DFT results

r2SCAN+rVV10 predicts that a Li(100)/ThGe(100) junction has a work of separation of 1.26 J/m², a shortest distance across of 2.69 Å and a contact potential of -0.805 eV.
r2SCAN+rVV10 gives a Sr2Si(001)/SrS(100) junction a work of separation of 0.657 J/m², a shortest distance across of 2.95 Å and an interface dipole of 0.349 eV.
r2SCAN+rVV10 predicts that a BaMg2Sb2(0001)/GaAs(111)B junction has a work of separation of 1.22 J/m², a shortest distance across of 2.59 Å and an interface dipole of -1.58 eV.
Experimentally, Cu on SiO2 has a work of adhesion of 0.474 J/m² (1423 K, liquid metal, no Ti added, contact angle). r2SCAN+rVV10 gives Cu(111) on SiO2(0001) (quartz structure) (remark: this method failed a lab check: a work of adhesion's change between two substrates) a work of separation of 0.320 J/m², a work of adhesion (at most twice the metal's surface energy) of 0.317 J/m² and a contact angle of 146 degrees.
r2SCAN+rVV10 gives a TaNi3(100)/MnF2(100) junction (remark: this method failed a lab check: work of separation) a work of separation of 1.70 J/m².
r2SCAN+rVV10 gives a BP(110)/Ca4Sb2O(001) junction a work of separation of 0.882 J/m², a shortest distance across of 2.66 Å and an interface dipole of 2.24 eV.
r2SCAN+rVV10 predicts that a hexagonal NbN(10-10)/CuScS2(11-20) junction (remark: this method failed a lab check: work of separation) has a work of separation of 0.821 J/m².
r2SCAN+rVV10 gives a FeSi2(201)/TiO2(100) [P42/mnm] junction a work of separation of 1.26 J/m², a shortest distance across of 1.66 Å and an interface dipole of -0.707 eV.
r2SCAN+rVV10 gives a trigonal La2O3(01-11)/AgAlTe2(110) junction a work of separation of 1.00 J/m², a shortest distance across of 1.74 Å and an interface dipole of -1.80 eV.
r2SCAN+rVV10 gives a TlInSe2(100)/AlAs(111)A junction a work of separation of 0.681 J/m², a shortest distance across of 2.44 Å and an interface dipole of -0.129 eV.
r2SCAN+rVV10 predicts that a CoSi(100)/A15 W(100) junction has a work of separation of 4.72 J/m², a shortest distance across of 2.34 Å and a contact potential of -0.501 eV.
r2SCAN+rVV10 predicts that a t-ZrO2(001)/HfGeO4(001) junction has a work of separation of 2.92 J/m², a shortest distance across of 2.14 Å and an interface dipole of 0.329 eV.
r2SCAN+rVV10 predicts that P-3m1 BaMg2Bi2(0001) on I41/amd BaCu2O2(001) has a work of separation of 1.55 J/m² and a shortest distance across of 1.92 Å.
r2SCAN+rVV10 gives a ScPtSb(110)/SiC(110) [F-43m] junction a work of separation of 2.31 J/m², a shortest distance across of 2.20 Å and an interface dipole of -0.986 eV.
r2SCAN+rVV10 predicts that Pbam Bi2Al4O9(010) on F-43m GaP(110) has a work of separation of 0.500 J/m², a shortest distance across of 1.91 Å and an interface dipole of -1.32 eV.
r2SCAN+rVV10 predicts that a SrTiN2(001)/Ge(110) junction, fit 2 has a work of separation of 0.513 J/m², a shortest distance across of 3.17 Å and an interface dipole of -1.78 eV.
r2SCAN+rVV10 gives a TiTe2(0001)/ZrTe(10-10) junction, fit 2 a work of separation of 0.295 J/m², a shortest distance across of 3.76 Å and a contact potential of 0.345 eV.
r2SCAN+rVV10 gives an AuSn(0001)/SrO(100) junction (remark: this method failed a lab check: work of separation) a work of separation of 0.903 J/m².
r2SCAN+rVV10 gives P-6m2 MoP(0001) on P63/mmc La(0001) a work of separation of 3.46 J/m², a shortest distance across of 2.73 Å and a contact potential of 2.35 eV.
r2SCAN+rVV10 predicts that a Cr3C2(001)/rock-salt NbN(100) junction has a work of separation of 3.20 J/m², a shortest distance across of 2.06 Å and a contact potential of 1.65 eV.
r2SCAN+rVV10 predicts that Fm-3m MgSe(100) on C2/m AlNbO4(001) has a work of separation of 0.381 J/m², a shortest distance across of 2.33 Å and an interface dipole of 0.864 eV.
r2SCAN+rVV10 predicts that Pm-3m ThRh3(110) on I-42d CuAlS2(101) (remark: this method failed a lab check: work of separation) has a work of separation of 2.22 J/m².
r2SCAN+rVV10 predicts that a rhombohedral LaAlO3(11-20)/AlSb(110) junction has a work of separation of 1.17 J/m², a shortest distance across of 1.79 Å and an interface dipole of -1.28 eV.
r2SCAN+rVV10 predicts that a Bi(0001)/Cu3Al(100) junction has a work of separation of 0.982 J/m², a shortest distance across of 2.82 Å and a contact potential of -0.944 eV.